compound; symmetry; method; result
Tl3Bi2MnSe6; C2/m; r2SCAN+rVV10; "Bi-site Vzz 0.51 ×10²¹ V/m²; EFG asymmetry (Bi) 0.07; modulus of the bismuth nuclear quadrupole coupling e²Qq/h 5.24 MHz; position of the highest-frequency peak in the bismuth NQR spectrum 0.873 MHz; Mn-site Vzz 0.58 ×10²¹ V/m²; EFG asymmetry (Mn) 0.07"
Al₂C; P-3m1, No. 164; r²SCAN; "Al-site Vzz -0.48 ×10²¹ V/m²; EFG asymmetry (Al) 0.00; modulus of the aluminum nuclear quadrupole coupling e²Qq/h 1.69 MHz; position of the highest-frequency peak in the aluminum NQR spectrum 0.506 MHz; C-site Vzz 1.51 ×10²¹ V/m²; EFG asymmetry (C) 0.00"
Mn₃CoRh₂As₃; Amm2, No. 38; r²SCAN; "Co-site Vzz -0.85 ×10²¹ V/m²; EFG asymmetry (Co) 0.17; modulus of the cobalt nuclear quadrupole coupling e²Qq/h 8.59 MHz; position of the highest-frequency peak in the cobalt NQR spectrum 1.83 MHz; Rh-site Vzz 1.37 ×10²¹ V/m²; EFG asymmetry (Rh) 0.62"
PtCrSe₄; C2/m, No. 12; r2SCAN+rVV10; "Cr-site Vzz 1.48 ×10²¹ V/m²; EFG asymmetry (Cr) 0.43; modulus of the chromium nuclear quadrupole coupling e²Qq/h 5.37 MHz; position of the highest-frequency peak in the chromium NQR spectrum 2.77 MHz"
Zr6Cu7Zn16; Fm-3m; r²SCAN; "Zr-site Vzz 9.16 ×10²¹ V/m²; EFG asymmetry (Zr) 0.00; modulus of the zirconium nuclear quadrupole coupling e²Qq/h 39.0 MHz; position of the highest-frequency peak in the zirconium NQR spectrum 11.7 MHz"
La₂PdCu₂; C2/m, No. 12; r²SCAN; "Pd-site Vzz -11.2 ×10²¹ V/m²; EFG asymmetry (Pd) 0.81; modulus of the palladium nuclear quadrupole coupling e²Qq/h 179 MHz; position of the highest-frequency peak in the palladium NQR spectrum 48.9 MHz"
TlZrF₅; P2₁/c, No. 14; r²SCAN; "Tl-site Vzz -5.50 ×10²¹ V/m²; EFG asymmetry (Tl) 0.53; Zr-site Vzz -7.76 ×10²¹ V/m²; EFG asymmetry (Zr) 0.27; modulus of the zirconium nuclear quadrupole coupling e²Qq/h 33.0 MHz; position of the highest-frequency peak in the zirconium NQR spectrum 9.77 MHz"
Zn₄TlP₃; R-3m, No. 166; r²SCAN; "Tl-site Vzz -6.48 ×10²¹ V/m²; EFG asymmetry (Tl) 0.00"
Cs₂NaYBr₆; P2₁/c, No. 14; r2SCAN+rVV10; "Cs-site Vzz -1.08 ×10²¹ V/m²; EFG asymmetry (Cs) 0.89; modulus of the cesium nuclear quadrupole coupling e²Qq/h 0.090 MHz; position of the highest-frequency peak in the cesium NQR spectrum 0.018 MHz; Na-site Vzz 0.023 ×10²¹ V/m²; EFG asymmetry (Na) 0.25"
TaNiB₂; Pnma, No. 62; r²SCAN; "Ta-site Vzz -8.10 ×10²¹ V/m²; EFG asymmetry (Ta) 0.56; modulus of the tantalum nuclear quadrupole coupling e²Qq/h 621 MHz; position of the highest-frequency peak in the tantalum NQR spectrum 129 MHz; Ni-site Vzz 2.46 ×10²¹ V/m²; EFG asymmetry (Ni) 0.90"
Li4BiGaO6; C2; r²SCAN; "Bi-site Vzz 7.90 ×10²¹ V/m²; EFG asymmetry (Bi) 0.75; modulus of the bismuth nuclear quadrupole coupling e²Qq/h 80.6 MHz; position of the highest-frequency peak in the bismuth NQR spectrum 12.8 MHz; Ga-site Vzz 0.64 ×10²¹ V/m²; EFG asymmetry (Ga) 0.80"
BaSb2Te4; Fdd2; r2SCAN+rVV10; "Ba-site Vzz -3.85 ×10²¹ V/m²; EFG asymmetry (Ba) 0.61; modulus of the barium nuclear quadrupole coupling e²Qq/h 21.9 MHz; position of the highest-frequency peak in the barium NQR spectrum 11.6 MHz; Sb-site Vzz -11.3 ×10²¹ V/m²; EFG asymmetry (Sb) 0.50"
Y₂Sc₂Ga₂O; I4/mmm, No. 139; r²SCAN; "Ga-site Vzz -0.83 ×10²¹ V/m²; EFG asymmetry (Ga) 0.00; modulus of the gallium nuclear quadrupole coupling e²Qq/h 3.42 MHz; position of the highest-frequency peak in the gallium NQR spectrum 1.71 MHz; O-site Vzz 2.51 ×10²¹ V/m²; EFG asymmetry (O) 0.00"
Sr6BiAl(BO3)6; R-3; r²SCAN; "B-site Vzz 3.10 ×10²¹ V/m²; EFG asymmetry (B) 0.21; modulus of the boron nuclear quadrupole coupling e²Qq/h 3.05 MHz; position of the highest-frequency peak in the boron NQR spectrum 1.53 MHz"
FeCo₃; I4/mmm, No. 139; r²SCAN; "Fe-site Vzz -0.06 ×10²¹ V/m²; EFG asymmetry (Fe) 0.00"
Ba₅Ge₃F; I4/mcm, No. 140; r²SCAN; "F-site Vzz 0.26 ×10²¹ V/m²; EFG asymmetry (F) 0.00"
TaPd₆Sn; P4/mmm, No. 123; r²SCAN; "Ta-site Vzz -1.47 ×10²¹ V/m²; EFG asymmetry (Ta) 0.00; modulus of the tantalum nuclear quadrupole coupling e²Qq/h 113 MHz; position of the highest-frequency peak in the tantalum NQR spectrum 24.2 MHz"
Ca₅Pd₄In; P4/mmm, No. 123; r²SCAN; "In-site Vzz -2.78 ×10²¹ V/m²; EFG asymmetry (In) 0.00; modulus of the indium nuclear quadrupole coupling e²Qq/h 52.0 MHz; position of the highest-frequency peak in the indium NQR spectrum 8.66 MHz"
NaTlCa₂F₈; Pmmm, No. 47; r²SCAN; "Ca-site Vzz 1.35 ×10²¹ V/m²; EFG asymmetry (Ca) 0.70; modulus of the calcium nuclear quadrupole coupling e²Qq/h 1.34 MHz; position of the highest-frequency peak in the calcium NQR spectrum 0.271 MHz"
La₂CoPd₃As₄; P-4m2, No. 115; r²SCAN; "La-site Vzz 0.40 ×10²¹ V/m²; EFG asymmetry (La) 0.42; modulus of the lanthanum nuclear quadrupole coupling e²Qq/h 1.97 MHz; position of the highest-frequency peak in the lanthanum NQR spectrum 0.415 MHz; Co-site Vzz -3.77 ×10²¹ V/m²; EFG asymmetry (Co) 0.00"
V₂Ru; C2/m, No. 12; r²SCAN; "Ru-site Vzz 2.57 ×10²¹ V/m²; EFG asymmetry (Ru) 0.67; modulus of the ruthenium nuclear quadrupole coupling e²Qq/h 28.6 MHz; position of the highest-frequency peak in the ruthenium NQR spectrum 8.00 MHz"
CsLiBaBr₄; P2₁/m, No. 11; r2SCAN+rVV10; "Cs-site Vzz 3.36 ×10²¹ V/m²; EFG asymmetry (Cs) 0.90; modulus of the cesium nuclear quadrupole coupling e²Qq/h 0.278 MHz; position of the highest-frequency peak in the cesium NQR spectrum 0.054 MHz; Li-site Vzz -0.036 ×10²¹ V/m²; EFG asymmetry (Li) 0.89"
YFeC₂; Cc, No. 9; r²SCAN; "Y-site Vzz -2.28 ×10²¹ V/m²; EFG asymmetry (Y) 0.77; Fe-site Vzz 9.30 ×10²¹ V/m²; EFG asymmetry (Fe) 0.74"
TaAlGe; F222, No. 22; r²SCAN; "Al-site Vzz -2.81 ×10²¹ V/m²; EFG asymmetry (Al) 0.47; modulus of the aluminum nuclear quadrupole coupling e²Qq/h 9.95 MHz; position of the highest-frequency peak in the aluminum NQR spectrum 2.87 MHz; Ge-site Vzz -8.77 ×10²¹ V/m²; EFG asymmetry (Ge) 0.34"